Computed values

Within ωB97M-V//r2SCAN+rVV10, the reaction O-H* + Y(MeCp)3 → O-Y(MeCp)2* + MeCpH (Y(MeCp)3 = tris(methylcyclopentadienyl)yttrium) at a full inhibitor layer of (dimethylamino)trimethylsilane (bound by SiMe3(NMe2) + H* → SiC3H9* + C2H7N; 2.5 per nm²) on amorphous HfO2 with 6.7 OH/nm² (1.19 nm² of surface per supercell) (remark: not checked against measurements; a surface atom is drawn up, over an unknown barrier; one patch of a glass that a learned potential made) is found to have a ΔE_rxn (separated reactants → adsorbed products) of 0.87 eV and an overall energy change of reaction from isolated reactants to isolated products of 1.56 eV.